Computed values

rhombohedral Zr5C2N3 (space group R-3m)
functional: GGA-PBE
unit-cell parameter a: 3.285 Å
unit-cell edge length c: 40.19 Å

(100) beta-Ga2O3 surface, 11.9 Å film
functional: HSE06@PBE
calculated electronic band gap: 4.0 eV
observed: bulk Ga2O3 (β, C2/m): optical gap = 4.7 eV (single crystal, (100) face, UV transmission)

orthorhombic TlIn3SbBi3 (space group Amm2)
functional: GGA-PBEsol
N(E) within ~0.4 eV of E_F: 0.421 states/eV per atom

CdSnO3 (space group C2/m), (100) surface, 17.4 Å film
functional: PBE+D3
remark: doubtful: it includes the strain energy of another functional's geometry
surface energy σ: 1.0 J m-2

GaSi5N8 (space group Pm), close pair
functional: GGA-PBE
calculated largest E_g near the Fermi energy: 4.097 eV
calculated highest occupied to lowest unoccupied eigenvalue gap: 0.000 eV

SnCuO2 (space group P4mm), sheet, 2 layers
functional: LDA
remark: doubtful
N(E) within ~0.2 eV of E_F: 0.414 states/eV per atom

monoclinic Pb2Cd2SSe3 (space group Pm)
functional: MACE-MPA-0 (machine-learned potential)
formation enthalpy: -0.5 eV atom⁻¹

orthorhombic InGaSe2 (space group Pmn21), freestanding sheet, 1 layer
functional: r2SCAN+D4
calculated electronic band gap: 2.1 eV